{"formula": "Fe2NiIr", "sg": "I4/mmm", "xc": "r2SCAN", "computed energy band gap [eV]": 0.00}
{"formula": "K2PdU3O12", "sg": "R-3m", "xc": "r2SCAN", "volume per atom [Å^3/atom]": 17.7}
{"formula": "YPtIn", "sg": "P-62m", "xc": "r2SCAN", "ratio of absorption cross-section to particle volume for a small sphere suspended in water at wavelengths of 400 to 700 nm [μm²/μm³]": 16, "ratio of absorption cross-section to particle volume for a small sphere suspended in water at wavelengths of 700 to 1350 nm [μm²/μm³]": 7.3}
{"formula": "NiMnVS4", "sg": "Imma", "xc": "r2SCAN", "absolute value of the nuclear quadrupole coupling constant of manganese [MHz]": 7.58, "highest nuclear quadrupole resonance frequency of manganese [MHz]": 2.22, "electric field gradient Vzz at V [×10²¹ V/m²]": -3.45, "(Vxx − Vyy)/Vzz at the V site": 0.64, "absolute value of the nuclear quadrupole coupling constant of vanadium [MHz]": 4.33, "highest nuclear quadrupole resonance frequency of vanadium [MHz]": 0.888}
{"formula": "C14H40Si6", "sg": "P-1", "xc": "r2SCAN+rVV10", "hole mass mh at 5 degrees from [11−1] [mₑ]": 2.4, "hole mass mh at 7 degrees from [111] [mₑ]": 4.5}
{"formula": "CaPdCuSi2", "sg": "I-4m2", "xc": "r2SCAN", "CIELAB lightness L*": 77, "CIE a*": 5, "b* (CIELAB color)": 15, "chroma (C*ab)": 16}
{"formula": "V4CrRu3", "sg": "Pmmm", "xc": "r2SCAN", "bulk resistivity times mean free path along the axis where the product is largest [×10⁻¹⁶ Ω m²]": 12.4, "transport spin polarisation [%]": 20}
{"formula": "La5Zn4Ga", "sg": "P4/mmm", "xc": "r2SCAN", "electric field gradient Vzz at Ga [×10²¹ V/m²]": -3.27, "(Vxx − Vyy)/Vzz at the Ga site": 0.00, "absolute value of the nuclear quadrupole coupling constant of gallium [MHz]": 13.5, "highest nuclear quadrupole resonance frequency of gallium [MHz]": 6.75}